{"formula": "Mn4GaGe3", "sg": "R3", "xc": "r2SCAN", "absolute value of the nuclear quadrupole coupling constant of germanium [MHz]": 39.3, "highest Ge NQR frequency [MHz]": 6.55}
{"formula": "ScZrIn2", "sg": "P4/mmm", "xc": "r2SCAN", "absolute value of the nuclear quadrupole coupling constant of zirconium [MHz]": 21.8, "highest Zr NQR frequency [MHz]": 6.54, "principal component of the electric field gradient at the indium site [×10²¹ V/m²]": -14.3, "indium electric field gradient (EFG) asymmetry parameter": 0.00, "absolute value of the nuclear quadrupole coupling constant of indium [MHz]": 267, "highest In NQR frequency [MHz]": 44.5}
{"formula": "NaV(AsO4)(CO3)", "sg": "P21", "xc": "r2SCAN+U", "absolute value of the nuclear quadrupole coupling constant of arsenic [MHz]": 50.4, "highest As NQR frequency [MHz]": 25.2}
{"formula": "LaCuSbO", "sg": "P4/nmm", "xc": "r2SCAN", "absolute value of the nuclear quadrupole coupling constant of copper [MHz]": 4.63, "highest Cu NQR frequency [MHz]": 2.32, "principal component of the electric field gradient at the antimony site [×10²¹ V/m²]": -20.6, "antimony electric field gradient (EFG) asymmetry parameter": 0.00, "absolute value of the nuclear quadrupole coupling constant of antimony [MHz]": 270, "highest Sb NQR frequency [MHz]": 81.0}
{"formula": "SrHfRh", "sg": "P4/nmm", "xc": "r2SCAN", "absolute value of the nuclear quadrupole coupling constant of hafnium [MHz]": 1373, "highest Hf NQR frequency [MHz]": 294, "principal component of the electric field gradient at the rhodium site [×10²¹ V/m²]": -5.51, "rhodium electric field gradient (EFG) asymmetry parameter": 0.00}
{"formula": "Hf2V3Ru", "sg": "P63/mmc", "xc": "r2SCAN", "absolute value of the nuclear quadrupole coupling constant of vanadium [MHz]": 1.90, "highest V NQR frequency [MHz]": 0.393, "principal component of the electric field gradient at the ruthenium site [×10²¹ V/m²]": 11.6, "ruthenium electric field gradient (EFG) asymmetry parameter": 0.00, "absolute value of the nuclear quadrupole coupling constant of ruthenium [MHz]": 129, "highest Ru NQR frequency [MHz]": 38.7}
{"formula": "PdAu5In2", "sg": "Pbam", "xc": "r2SCAN", "absolute value of the nuclear quadrupole coupling constant of indium [MHz]": 23.4, "highest In NQR frequency [MHz]": 3.90}
{"formula": "C12H12Cl2N2Zn", "sg": "P21/m", "xc": "r2SCAN+rVV10", "absolute value of the nuclear quadrupole coupling constant of zinc [MHz]": 13.1, "highest Zn NQR frequency [MHz]": 3.76}
{"formula": "Sr2CoHfO6", "sg": "Fm-3m", "xc": "r2SCAN+U", "absolute value of the nuclear quadrupole coupling constant of cobalt [MHz]": 144, "highest Co NQR frequency [MHz]": 30.8, "principal component of the electric field gradient at the hafnium site [×10²¹ V/m²]": -0.106, "hafnium electric field gradient (EFG) asymmetry parameter": 0.45, "absolute value of the nuclear quadrupole coupling constant of hafnium [MHz]": 8.65, "highest Hf NQR frequency [MHz]": 1.81}
{"formula": "Fe14ZnGa", "sg": "Cmmm", "xc": "r2SCAN", "absolute value of the nuclear quadrupole coupling constant of gallium [MHz]": 9.50, "highest Ga NQR frequency [MHz]": 5.01}
{"formula": "Mn2CoGa", "sg": "Imm2", "xc": "r2SCAN", "absolute value of the nuclear quadrupole coupling constant of gallium [MHz]": 6.88, "highest Ga NQR frequency [MHz]": 3.44}
{"formula": "LaGaC", "sg": "C2/m", "xc": "r2SCAN", "absolute value of the nuclear quadrupole coupling constant of gallium [MHz]": 8.99, "highest Ga NQR frequency [MHz]": 4.50, "principal component of the electric field gradient at the carbon site [×10²¹ V/m²]": -5.69, "carbon electric field gradient (EFG) asymmetry parameter": 0.08}
{"formula": "V2Pd8Cu", "sg": "C2/m", "xc": "r2SCAN", "absolute value of the nuclear quadrupole coupling constant of copper [MHz]": 2.85, "highest Cu NQR frequency [MHz]": 1.55}
{"formula": "Co8RuSe8", "sg": "Fm-3m", "xc": "r2SCAN", "absolute value of the nuclear quadrupole coupling constant of ruthenium [MHz]": 11.7, "highest Ru NQR frequency [MHz]": 3.51}
{"formula": "calcium titanium trioxide (CaTiO3)", "sg": "Imma", "xc": "r2SCAN", "absolute value of the nuclear quadrupole coupling constant of titanium [MHz]": 3.83, "highest Ti NQR frequency [MHz]": 0.763}
{"formula": "Sr2PtCuN", "sg": "P4/mmm", "xc": "r2SCAN", "absolute value of the nuclear quadrupole coupling constant of copper [MHz]": 50.6, "highest Cu NQR frequency [MHz]": 25.3, "principal component of the electric field gradient at the nitrogen site [×10²¹ V/m²]": 3.43, "nitrogen electric field gradient (EFG) asymmetry parameter": 0.00, "absolute value of the nuclear quadrupole coupling constant of nitrogen [MHz]": 1.69, "highest N NQR frequency [MHz]": 1.27}
{"formula": "Hf2TiSe6", "sg": "C2/m", "xc": "r2SCAN+rVV10", "absolute value of the nuclear quadrupole coupling constant of titanium [MHz]": 10.2, "highest Ti NQR frequency [MHz]": 2.18}
{"formula": "K2MgBr6", "sg": "C2/m", "xc": "r2SCAN+rVV10", "absolute value of the nuclear quadrupole coupling constant of magnesium [MHz]": 11.8, "highest Mg NQR frequency [MHz]": 3.36}
{"formula": "ScHf2Al6", "sg": "P6/mmm", "xc": "r2SCAN", "absolute value of the nuclear quadrupole coupling constant of hafnium [MHz]": 1881, "highest Hf NQR frequency [MHz]": 403, "principal component of the electric field gradient at the aluminum site [×10²¹ V/m²]": 1.72, "aluminum electric field gradient (EFG) asymmetry parameter": 0.04, "absolute value of the nuclear quadrupole coupling constant of aluminum [MHz]": 6.09, "highest Al NQR frequency [MHz]": 1.83}
{"formula": "Ca2MnNi4Ge3", "sg": "P-4m2", "xc": "r2SCAN", "absolute value of the nuclear quadrupole coupling constant of manganese [MHz]": 22.7, "highest Mn NQR frequency [MHz]": 6.81}
{"formula": "RbLu2CuSe3S", "sg": "Cmcm", "xc": "r2SCAN", "absolute value of the nuclear quadrupole coupling constant of lutetium [MHz]": 180, "highest Lu NQR frequency [MHz]": 38.6, "principal component of the electric field gradient at the copper site [×10²¹ V/m²]": -3.37, "copper electric field gradient (EFG) asymmetry parameter": 0.95, "absolute value of the nuclear quadrupole coupling constant of copper [MHz]": 17.9, "highest Cu NQR frequency [MHz]": 10.2}
{"formula": "RbCuRhCl6", "sg": "C2", "xc": "r2SCAN+U+rVV10", "absolute value of the nuclear quadrupole coupling constant of copper [MHz]": 101, "highest Cu NQR frequency [MHz]": 50.7, "principal component of the electric field gradient at the rhodium site [×10²¹ V/m²]": 1.98, "rhodium electric field gradient (EFG) asymmetry parameter": 0.92}
{"formula": "CoNi2B", "sg": "Cmcm", "xc": "r2SCAN", "absolute value of the nuclear quadrupole coupling constant of nickel [MHz]": 8.24, "highest Ni NQR frequency [MHz]": 4.54, "principal component of the electric field gradient at the boron site [×10²¹ V/m²]": -0.21, "boron electric field gradient (EFG) asymmetry parameter": 0.93, "absolute value of the nuclear quadrupole coupling constant of boron [MHz]": 0.204, "highest B NQR frequency [MHz]": 0.116}
{"formula": "Sb(HF2)F4", "sg": "C2/m", "xc": "r2SCAN+rVV10", "absolute value of the nuclear quadrupole coupling constant of hydrogen [MHz]": 0.068, "highest H NQR frequency [MHz]": 0.055}
{"formula": "Sc6Ge2Se3S", "sg": "C2/m", "xc": "r2SCAN", "absolute value of the nuclear quadrupole coupling constant of sulfur [MHz]": 1.21, "highest S NQR frequency [MHz]": 0.630}
{"formula": "Rb2Tl3InBr6", "sg": "C2/m", "xc": "r2SCAN+rVV10", "absolute value of the nuclear quadrupole coupling constant of indium [MHz]": 15.1, "highest In NQR frequency [MHz]": 2.50}
{"formula": "CaAu5Zn", "sg": "I-4m2", "xc": "r2SCAN", "absolute value of the nuclear quadrupole coupling constant of zinc [MHz]": 12.2, "highest Zn NQR frequency [MHz]": 3.66}
{"formula": "ErCuGe", "sg": "P63mc", "xc": "r2SCAN", "absolute value of the nuclear quadrupole coupling constant of germanium [MHz]": 19.3, "highest Ge NQR frequency [MHz]": 3.22}
{"formula": "Li6NiCo(CO3)2(PO4)2", "sg": "Pm", "xc": "r2SCAN+U", "absolute value of the nuclear quadrupole coupling constant of cobalt [MHz]": 96.7, "highest Co NQR frequency [MHz]": 20.1}
{"formula": "Ba2Rh5Sb4", "sg": "Fmmm", "xc": "r2SCAN", "absolute value of the nuclear quadrupole coupling constant of antimony [MHz]": 200, "highest Sb NQR frequency [MHz]": 57.6}
{"formula": "HfZrAu2Ga2", "sg": "P-6m2", "xc": "r2SCAN", "absolute value of the nuclear quadrupole coupling constant of zirconium [MHz]": 27.8, "highest Zr NQR frequency [MHz]": 8.34, "principal component of the electric field gradient at the gallium site [×10²¹ V/m²]": 7.60, "gallium electric field gradient (EFG) asymmetry parameter": 0.00, "absolute value of the nuclear quadrupole coupling constant of gallium [MHz]": 31.4, "highest Ga NQR frequency [MHz]": 15.7}
{"formula": "Y4Pd2Zn", "sg": "R-3m", "xc": "r2SCAN", "absolute value of the nuclear quadrupole coupling constant of zinc [MHz]": 0.842, "highest Zn NQR frequency [MHz]": 0.253}